First-principles data

Crystal  Symmetry  Functional  Volume [Å³ per atom]
TiMnPt2  I4/mmm  HSE06 hybrid DFT  15
AgGaGeSe4  I-4  GGA-PBEsol  24
HfZrTiTe6  P3m1  rVV10  30
Sr2HgAs2  Cmc21  r2SCAN meta-GGA  29